DFT results

At the PET-OMat-S (machine-learned potential) level, the (001) surface of MnFe4 in I4/mmm (14.0 Å film) shows a surface energy σ of 2.61 J m⁻².

According to PBEsol, the (010) facet of monoclinic Fe3PdNi6 in P2_1/m (8.1 Å thick) has a N(E) within ~0.2 eV of EF of 1.021 states/eV per atom, a spin polarisation near the Fermi level of -68.89 % and a largest on-site spin moment of 2.922 μ_B.

At the MS-PBEl level, the (010) facet of monoclinic InAl2NAs2 in Cm (7.5 Å thick) (remark: doubtful: it includes the strain energy of another functional's geometry) shows a surface energy σ of 0.42 J m⁻².

According to HSE06, rhombohedral KCuCl2 in R-3m has a calculated minimum direct band gap of 5.150 eV.

According to MACE-MPA-0 (machine-learned potential), the (001) facet of monoclinic BaSnCuSe3 in P2_1/m (8.6 Å thick) (remark: doubtful: the cells may differ in a second way, such as a distortion that only some of them made, so their differences needn't come from the stated change) has a surface energy σ of 0.25 J m⁻².

At the HSE06 level, neutral Se on the B site (Se_B) in tetragonal Y5BSe4 in I4/m (40-atom cell, μi = μi(pure element)) (remark: doubtful: it includes the strain energy of another functional's geometry) shows a formation energy of -2.72 eV.

At the HSE06 level, a neutral Ba vacancy defect (Vac_Ba) (site 2 of 3) in monoclinic Ba3LaS4 in P2/c (32-atom supercell) shows a N(E) within ~0.4 eV of EF of 0.212 states/eV per atom.

At the PBEsol level, rhombohedral Ti7Ni6 in R-3m (remark: without LO-TO splitting) shows a top zone-centre optical mode of 362 cm-1.

At the r2SCAN+SOC level, substitutional Ga on the Si site (Ga_Si) (site 1 of 2) in rhombohedral La2PtAl6Si4 in R-3m (substitution level 1/16) (remark: doubtful: it includes the strain energy of another functional's geometry) shows a substitution energy E_sub of 0.03 eV.

At the HISS+SOC level, the (110) surface of BaScCuTe3 in P21/m (7.6 Å film) (remark: doubtful: it includes the strain energy of another functional's geometry) shows a surface energy σ of 0.41 J m⁻².

At the r2SCAN+rVV10 level, the (110) surface of NbVRu2 in P4/mmm (4.1 Å film) shows a N(E) within ~0.2 eV of EF of 1.364 states/eV per atom.

At the r2SCAN level, a neutral vanadium vacancy defect (Va_V) in cubic GdV4Mn3O12 in Im-3 (40-atom supercell) shows a N(E) within ~0.4 eV of EF of 0.264 states/eV per atom, a spin polarisation near the Fermi level of 99.76 %, a total magnetic moment per cell of 49 μ_B and a largest on-site spin moment of 6.782 μ_B.

According to PBEsol, the (100) surface of SrMg2Ir2 in I4/mmm (13.1 Å film) has a workfunction of 3.76 eV.

At the PBEsol level, a neutral N interstitial in Ca4MgSn3 in C2/c (32-atom cell, from the pure elements) shows a formation energy of -0.16 eV.

At the r2SCAN level, substitutional Cu on the Pd site (Cu_Pd) in hexagonal BaPd2Al3 in P6/mmm (substitution level 1/12) shows a length of lattice vector a of 5.776 Å, a lattice constant c of 4.153 Å, an average distance from the dopant site to its 6 nearest neighbors of 2.650 Å and a lattice volume change on a per-atom basis of -0.322 %.

At the HSE06 level, a neutral In vacancy defect (Vac_In) (site 6 of 6) in trigonal In3PAs2 in P3m1 (48-atom supercell) (remark: doubtful) shows a total magnetic moment per cell of 0.999 μ_B.

According to r2SCAN, substitutional Sn on the Ta site (Sn_Ta) in tetragonal AgTaF6 in P4_2/mcm (substitution level 1/4) has a length of lattice vector a of 4.971 Å, a lattice constant c of 9.206 Å, an average distance from the dopant site to its 6 nearest neighbors of 1.991 Å and a lattice volume change on a per-atom basis of -2.915 %.

According to r2SCAN, a neutral Ca vacancy defect (Vac_Ca) (next to 7 Ag, 1 Bi and 6 Ca) in rhombohedral Ca4Ag3Bi in R-3m (32-atom cell, μi = μi(pure element)) (remark: doubtful: it includes the strain energy of another functional's geometry) has a formation energy of 1.64 eV.

According to OFR2, a neutral N interstitial defect (N_i) in monoclinic PdAu3Al in C2/m (30-atom supercell) has a N(E) within ~0.4 eV of EF of 0.295 states/eV per atom.

At the LDA level, neutral Sc on the Au site (Sc_Au) in rhombohedral Sc4AuZnGa2 in R-3m (32-atom supercell) shows a N(E) within ~0.4 eV of EF of 0.917 states/eV per atom.

At the B3PW91 level, orthorhombic NaBa2Sr2Ta3O12 in Fmmm (remark: doubtful: it includes the strain energy of another functional's geometry) shows a ΔH_mix relative to NaBa4Ta3O12 (Im-3m) and NaSr4Ta3O12 (Im-3m) of 1.950 meV per atom.

At the r2SCAN+rVV10 level, substitutional Sc on the Bi site (Sc_Bi) in α-Bi2Te3 (substitution level 1/14) shows a length of lattice vector a of 4.375 Å, a lattice constant c of 31.57 Å, an average distance from the dopant site to its 6 nearest neighbors of 2.972 Å and a lattice volume change on a per-atom basis of -1.018 %.

According to r2SCAN, Sn7SiC4Ge4 in Cm has a volume of 20.8 Å^3/atom.

According to r2SCAN, substitutional Mg on the Co site (Mg_Co) in cubic Mn2CoGe in F-43m (substitution level 1/8) (remark: doubtful: the run may have ended in a false, metastable or unconverged electronic or spin state) has a substitution energy E_sub of 1.40 eV.